cubic Al (Fm-3m), random distribution of Ru on the Al sublattice, 5.8 per 100 lattice sites by DFT (PBEsol) => shortest Ru–Ru distance 3.05 Å, minimum interatomic distance r_min for Ru-Al pairs 2.60 Å, shortest Al–Al distance 2.57 Å
hafnium zirconium oxide (HfZrO4) (Pc), substitutional Sb impurity at the Hf site, polar orthorhombic phase, Hf and Zr in alternate (001) planes, charge 0, spin 1/2, about C1 symmetry, nucleus: Hf with 7 O at 2.06 to 2.26 Å, 3.69 Å from the atom with the most spin by DD-PBE0 on HSE06 geometries (remark: this charge is never the stable one) => N↑ − N↓ in the atom's Voronoi cell 0.005 electrons